DFT results

| crystal | system | theory | Ir 4f7/2 BE (vs. EF, one-point calibration to experiment) [eV] | Ir 4f7/2 CLS relative to the substrate component [eV] | initial-state contribution to the Ir 4f7/2 core-level shift relative to the substrate peak [eV] | relaxation contribution to the Ir 4f7/2 chemical shift with respect to the substrate peak [eV] |
|---|---|---|---|---|---|---|
| adsorbate-free Ir(111) | surface Ir atom (bonded to 9 Ir, and to O of the adsorbate; 0.1 Å above the adsorbate-free surface's top heavy atom) beside intact adsorbed acetic acid, surface coverage 0.98 nm⁻² | r2SCAN ΔSCF on r2SCAN+rVV10 geometries | 60.70 | -0.11 | -0.14 | 0.03 |